- IrCo4Al5 [Cmmm]: DFT (PBEsol) (remark: without LO-TO splitting) highest zone-center phonon 420 cm-1
- BaMg2S3 [Immm]: MACE-MPA-0 (machine-learned potential) (remark: without LO-TO splitting) highest zone-center phonon 297 cm-1